First-principles data

We ran r²SCAN+rVV10 on the band of the O-H stretch of hydrogen-bonded OH bonded to Si (the lower in wavenumber of 2 such; one mode per cell) at the reacting site before the step O-H* + SiMe3(OEt) → O-SiMe2(OEt)* + CH4 on amorphous SiO2 with 4.1 OH/nm² (lateral cell size 1.5 nm²) (remark: one small patch, and a learned potential made the glass) and found that its mean bond distance of the stretching bonds is 0.978 Å, its k∥ (Cartesian, interatomic, along the bond) is 41.0 eV/Å² and its d(H···O) is 1.68 Å.